* AlGa2NiRu2TiHf2 (Pm): r2SCAN R at 589 nm 52.59 %, n at 589 nm 3.633, absorption index k at 589 nm 3.031, n at 193 nm 1.347, absorption index k at 193 nm 2.336
* ordered Cd0.25Hg0.75S (Pm-3m): r2SCAN+rVV10 R at 589 nm 32.10 %, n at 589 nm 3.574, n at 193 nm 1.215, absorption index k at 193 nm 1.573
* Nb4TiTaGe4 (P4/m): PBEsol R at 589 nm 52.31 %, n at 589 nm 3.110, n at 193 nm 2.269, absorption index k at 193 nm 2.862
* Co4Cr5Mn3Ge4 (P-43m): PBEsol (remark: doubtful) R at 589 nm 64.24 %, n at 589 nm 5.028, absorption index k at 589 nm 4.461, n at 193 nm 1.694, absorption index k at 193 nm 2.055
* CeLuGa2O6 (R32): PBEsol R at 589 nm 15.57 %, n at 589 nm 2.303, absorption index k at 589 nm 0.039, n at 193 nm 2.868, absorption index k at 193 nm 0.827
* V2AgS4 (Imm2): r2SCAN R at 589 nm 47.20 %, n at 589 nm 3.323, absorption index k at 589 nm 2.547, n at 193 nm 1.342, absorption index k at 193 nm 1.711
* WO3 (P4/nmm), Fe substituting for W, 12.5% Fe: r2SCAN R at 589 nm 19.87 %, n at 589 nm 2.566, n at 193 nm 0.889, absorption index k at 193 nm 1.427
* W2Mo4Si3 (C2): r2SCAN R at 589 nm 52.79 %, n at 589 nm 4.738, absorption index k at 589 nm 2.688, n at 193 nm 1.401, absorption index k at 193 nm 2.614
* Ru2SrO6 (P-31m), Al_{O}, Al doping level: 5.56%: HLE17 R at 589 nm 9.318 %, n at 589 nm 1.798, absorption index k at 589 nm 0.320, n at 193 nm 2.027, absorption index k at 193 nm 1.584
* Ni2TiSi6 (C2/m): r2SCAN R at 589 nm 48.48 %, n at 589 nm 3.818, absorption index k at 589 nm 2.535, n at 193 nm 1.815, absorption index k at 193 nm 2.682
* galena (PbS) (Fm-3m), Bi substituting for Pb, 1 in 16: r2SCAN R at 589 nm 43.25 %, n at 589 nm 4.671, absorption index k at 589 nm 0.874, n at 193 nm 0.870, absorption index k at 193 nm 1.588
* PdAuCu2Sn2 (Imma): PBEsol (remark: doubtful: two programs disagree under PBEsol) R at 589 nm 68.74 %, absorption index k at 589 nm 3.948, n at 193 nm 1.005
* AgCl4 (C2/m): rev-vdW-DF2 R at 589 nm 7.908 %, n at 589 nm 1.459, absorption index k at 589 nm 0.539, n at 193 nm 2.259, absorption index k at 193 nm 0.294
* In4Au4Ag7Ni (P-43m): r2SCAN R at 589 nm 67.49 %, absorption index k at 589 nm 3.762, absorption index k at 193 nm 1.438
* NbO2I (Pnma): rev-vdW-DF2 R at 589 nm 25.73 %, n at 589 nm 2.981, absorption index k at 589 nm 0.454, n at 193 nm 1.679, absorption index k at 193 nm 1.312
* Al3Pt3ZrHf2 (Amm2): PBEsol (remark: doubtful: the cells may differ in a second way, such as a distortion that only some of them made, so their differences needn't come from the stated change) R at 589 nm 54.16 %, n at 589 nm 3.478, absorption index k at 589 nm 3.209, n at 193 nm 1.644, absorption index k at 193 nm 2.270